Calculated properties

compound, symmetry, case, functional, remark, result
Ba3CaAg4Se2Te2F4, "I4mm, #107", -, SCAN+rVV10, -, calculated energy band gap 1.46 eV
HfMnRhRu, "P-42m, #111", -, PET-OMat-S (machine-learned potential), without LO-TO splitting, ω_max(Γ) 231 1/cm
RbLiSe, "P4/nmm, #129", +2.4% uniaxial strain along [100], rev-vdW-DF2, without LO-TO splitting, ω_max(Γ) 361 1/cm
Ca2SiTe4, Cmmm, -, r²SCAN-L, -, D(E) averaged from about 0.4 eV below to about 0.4 eV above E_F 0.255 states/eV per atom
Pt7Ge3Si, "P-6m2, #187", -, BLYP, -, calculated energy band gap 0.00 eV
Ba5SrTi4O14, Amm2, at 4.5 GPa, r²SCAN, -, distance from Ba to its farthest first-shell neighbor 2.836 Å; volume change -3.031 %
tetrafluoromethane phase II, -, at 6 GPa, LDA, -, calculated energy band gap 9.86 eV
ScTiAg4, P4/mmm, on the lattice of ScTiCu4, PBEsol+SOC, -, calculated energy band gap 0.00 eV
antiperovskite Ca3SnO, Pm-3m, -1.5% uniaxial strain along [111], r²SCAN, doubtful: the gap is so narrow that the bands may be crossed or inverted, calculated energy band gap 0.12 eV
FePdCu2, "I-4m2, #119", spins up-up-down, GGA-PBEsol, -, mean distance to the closest neighbouring atom 2.585 Å
Ti3NbZn8, "P3m1, #156", -, GGA-PBEsol, -, magnetization M 0.26 μB per atom
MgLu2SiO6, R-3, -, TASK, -, electron effective mass 1.26 m_0